Calculations on the As<sub>Sn</sub> defect in half-Heusler SnAuSc (1/8 substitution) with PET-OMat-S (machine-learned potential) yield a substitution energy E<sub>sub</sub> of 0.47 eV.